First-principles data

We ran HSE06 on a Si dangling bond (backed by two Si and one Ge, a centre of the Pb family) with added O near the interface of SiO2 layer on Si0.75Ge0.25(001) strained to match silicon in-plane (Si0.75Ge0.25 side of interface 1, d = 0.9 Å) (remark: one site in one model; shallow levels aren't counted; a lower structure may be missing; the passivant also bonds to other atoms; includes a wider rearrangement of the stack; its rebonding leaves an atom further out short of a bond) and found that its stable charge state at the VBM of Si0.75Ge0.25 is 1 e and its q (EF at Si0.75Ge0.25 CBM) is -1 e.